Computed values

Within HISS, Ta3WS6Se2 in Imm2 is found to have a density of states within about 0.4 eV of the Fermi energy of 0.379 states/eV per atom.

Within r2SCAN meta-GGA, the (110) surface of SiN2 in Pa-3 (7.9 Å film) is found to have a specific surface energy of 4.75 J/m^2.

Ga4Al6P5Sb5 in Cm was studied in MACE-MPA-0 (machine-learned potential), where its heat of formation equals -0.28 eV/atom.

The neutral point defect Ga(In) in AlGaIn2Sb4 in P-4m2 (32-atom cell, μi = μi(pure element)) was studied in WC (remark: doubtful: it includes the strain energy of another functional's geometry), where its E_f equals -0.07 eV.